DFT results

## TaSi2 in P6222, interstitial N, most stable site, N next to 2 Si and 1 Ta
r2SCAN results
shortest N-Si interatomic distance: 1.72 angstrom
shortest N-Ta interatomic distance: 2.03 angstrom
distance from N to the nearest ideal Si lattice site: 1.47 angstrom